- IrSb2 (P21/c), electrons: r²SCAN + SOC (remark: The undoped crystal's own electrons and holes change the coefficient by 10 μV/K or more up to 10¹⁸ per cm³ at 600 K and up to 10²⁰ at 900 K, and the second set's often at heavier doping and lower temperature too. Those values, of which some even have their sign reversed, hang on the gap, and on giving electrons and holes the same relaxation time. HSE06 gives these bands a gap of 0.81 eV) thermopower S with 1e+18 carriers/cm³ at 600 K -265 uV/K, thermopower S with 1e+19 carriers/cm³ at 600 K -503 uV/K, thermopower S with 1e+20 carriers/cm³ at 600 K -317 uV/K, thermopower S with 1e+21 carriers/cm³ at 600 K -132 uV/K